Computed values

amorphous InGaZnO4 of low density (4.75 g/cm³), Ga atom (bonded to 4 O at 1.81 to 1.90 Å), defect-free, quenched sample 4
functional: LAK on r2SCAN geometries
remark: such values missed their lab check; a learned potential made the glass
quadrupole coupling C_Q of ⁷¹Ga: 16.0 MHz

amorphous oxide with a metal composition of In:Ga:Zn = 1:3:2, Ga atom (with a share of the trapped electrons; neighbours O at 1.84, 1.85 and 1.89 Å; nearest metal Ga at 2.87 Å; 1.67 Å from the defect) at an O vacancy (charge 0; the missing O was bonded to 2 Ga and 1 Zn; nearest metals Ga at 1.6 Å, Ga at 1.7 Å, Zn at 1.8 Å, Ga at 3.7 Å and Zn at 3.9 Å)
functional: HSE06 on r2SCAN geometries
remark: such values missed their lab check; a learned potential made the glass
quadrupole coupling C_Q of ⁷¹Ga: -16.3 MHz
field-gradient asymmetry η: 0.47

amorphous In-Ga-Zn oxide (In:Ga:Zn = 1:1:4), Ga atom (with a share of the trapped electrons; neighbours O at 1.84, 1.92 and 1.95 Å; nearest metal Zn at 2.35 Å; 2.82 Å from the defect) at interstitial H (charge -1; as a hydroxyl; nearest metals Zn at 2.3 Å, In at 2.6 Å, Ga at 2.7 Å, In at 2.8 Å and Ga at 2.8 Å)
functional: LAK on r2SCAN geometries
remark: such values missed their lab check; a learned potential made the glass; it may ionize in a larger cell; metals trap two of the electrons, and in HSE06 such forms are almost never as stable as charge +1
quadrupole coupling C_Q of ⁷¹Ga: -25.3 MHz
field-gradient asymmetry η: 0.38

amorphous Ga2O3, Ga atom (bonded to 5 O at 1.87 to 2.01 Å) (the lower in coupling of 2 such), quenched, defect-free, sample ID 2
functional: r2SCAN with semicore states
remark: such values missed their lab check; a learned potential made the glass
quadrupole coupling C_Q of ⁷¹Ga: 21.7 MHz

amorphous In-Ga-Zn oxide (In:Ga:Zn = 1:4:1), Ga atom (bonded to 4 O; 2.90 Å from the defect) at an O vacancy (charge +2; the missing O was bonded to 1 In and 2 Ga; nearest metals Ga at 2.4 Å, In at 2.5 Å, Ga at 2.9 Å, Ga at 2.9 Å and Ga at 3.3 Å)
functional: HSE06 on r2SCAN geometries
remark: such values missed their lab check; a learned potential made the glass
quadrupole coupling C_Q of ⁷¹Ga: -11.4 MHz

a-GaZnO (Ga:Zn = 2:1), Ga atom (bonded to 4 O; 3.97 Å from the defect) at an O vacancy holding two H (charge 0; as two H on metals; the missing O was bonded to 3 Ga; nearest metals Ga at 1.9 Å, Ga at 2.0 Å, Ga at 2.4 Å, Ga at 3.3 Å and Ga at 3.4 Å)
functional: LAK on r2SCAN geometries
remark: such values missed their lab check; a learned potential made the glass
quadrupole coupling C_Q of ⁷¹Ga: -24.4 MHz

amorphous oxide with a metal composition of In:Ga:Zn = 3:1:2, Ga atom (bonded to 4 O at 1.84 to 1.91 Å), quenched, defect-free, sample ID 3
functional: r2SCAN with semicore states
remark: such values missed their lab check; a learned potential made the glass; the sign means little, as η is near 1
quadrupole coupling C_Q of ⁷¹Ga: -16.0 MHz

amorphous oxide with a metal composition of In:Ga:Zn = 2:2:1, Ga atom (bonded to 4 O at 1.82 to 1.89 Å) (the lower in coupling of 2 such), quenched, defect-free, sample ID 4
functional: r2SCAN
remark: such values missed their lab check; a learned potential made the glass
quadrupole coupling C_Q of ⁷¹Ga: 9.9 MHz
field-gradient asymmetry η: 0.28